crystal; space group; case; theory; remark; result
HfO₂, polar orthorhombic phase (Pca21); -; film orientation (111), biaxial strain -3%, switching mode uniform, path with polar and spacer layers exchanged; r²SCAN+rVV10; -; "average anion displacement relative to the cations 0.610 Å; average dynamical charge per anion along the switching path -1.96 e"
amorphous InGaZnO_x (In/Ga/Zn molar ratio 4/1/1); -; O atom (bonded to 2 In and 1 Ga at 1.84 to 2.18 Å), quenched sample no. 3, free of defects; r2SCAN; "such values missed their lab check; a learned potential made the glass"; "¹⁷O QCC (C_Q) 6.26 MHz; asymmetry parameter η of the electric field gradient tensor 0.36"
the Σ7 (0001) twist grain boundary in hcp Ru; -; -; r2SCAN; this method missed its lab check; "grain-boundary energy, γGB 1.160 J/m^2; grain boundary excess volume per unit area 0.14 Å"
CH₃C on Al/Ir-terminated IrAl(110); -; -; optB88-vdW//rev-vdW-DF2; the same calculation in rev-vdW-DF2 missed its lab check; ΔEf [CH₄(g)/H₂(g) reference] 1.74 eV
amorphous InGaZnO_x (In/Ga/Zn molar ratio 3/1/2); -; O atom (bonded to 2 In and 1 Ga at 1.86 to 2.11 Å), quenched sample no. 1, free of defects; HSE06 on r²SCAN geometries; "such values missed their lab check; a learned potential made the glass"; ¹⁷O QCC (C_Q) 5.66 MHz
Hf₀.₅Zr₀.₅O₂ (polar orthorhombic Pca2₁) doped with Sc on 12.5% of the cation sublattice and charge-balanced by vacancies on 3.12% of O sites; -; (111) film, 0% biaxial strain, Hf₁₄Zr₁₄Sc₄O₆₂ SQS cell, single domain, axis 1 = long axis, axis 3 ∥ P (fluorite reference); PBEsol; "not checked against measurements; functionals disagree widely"; piezoelectric coefficient e33 -0.31 C/m2
WSi₂; I4/mmm, tetragonal; unsupported 0.59-nm-thick nanosheet with (101) faces, made, [11̄1̄] transport at 300 K, 6 atomic layers, two Si-terminated surfaces with an as-cut outer Si–W interlayer distance of 0.99 Å; RPBE on rescaled r²SCAN geometries; not checked against measurements; "ballistic electrical conductance per unit transverse length 5.69 G₀/nm; ballistic conductance per unit cross-sectional area 0.735 ×10¹⁵ S/m²; Sharvin conductance per unit area relative to the bulk value 4.61; conductivity ratio σ/σ_bulk assuming equal, constant relaxation times 2.19"
gas-phase reaction NbF4(NEtMe) → NbF4 + NEtMe; -; -; ωB97M-V//PBE0-D3(BJ); not checked against measurements; "BDE at 298 K 291.1 kJ/mol; reaction free energy at 298 K and 1 bar 236 kJ/mol; reaction free energy at 500 K and 1 bar 196 kJ/mol; reaction free energy at 700 K and 1 bar 157 kJ/mol"